Computed values

compound  symmetry  case  functional  result
Na2Li4MnCl8  I4/mmm  -  GGA-PBE  polycrystalline shear modulus in the Voigt-Reuss-Hill approximation 12.47 GPa; Hill Young's modulus EH 31.92 GPa; highest phonon frequency at q = 0 for the cell used in the calculation 313.1 cm⁻¹; maximum site-projected spin moment 4.366 μB; mixing enthalpy with respect to Fm3̄m Na₆MnCl₈ and Fm3̄m Li₆MnCl₈ 25.38 meV atom⁻¹; ν_VRH 0.280
rock-salt MgS  Fm-3m  neutral O interstitial, 32-atom cell, Mg-rich  SevenNet-0 (machine-learned potential)  formation enthalpy -0.52 eV
InAl2As3  Imm2  (010) surface, 18.7 Å film  PBEsol+D3(BJ)  electron affinity (EA) 4.35 eV
InBP2  -  (11-20) film, about 7 Å thick (on the ordered crystal's own axes), with Sb for the outermost P  LDA  electron affinity (EA) 4.53 eV
tetragonal SrBaF₄  P4/nmm  -  GGA-PBEsol  average volume per atom 17.7 A^3/atom
Li3Au  Fm-3m  neutral Li vacancy (next to 4 Au and 4 Li), 32-atom cell  LDA  electronic DOS in a window of about ±0.4 eV centered on the Fermi energy 0.320 states/eV per atom
PbSb2O6  P-31m  W substituting for Sb, 1 in 12  PBE0  calculated ε(lowest unoccupied) − ε(highest occupied) 2.089 eV; net spin magnetic moment per cell 1 μB; maximum site-projected spin moment 0.418 μB
TiSnS4  P2/m  -  r²SCAN+rVV10  average volume per atom 21.4 A^3/atom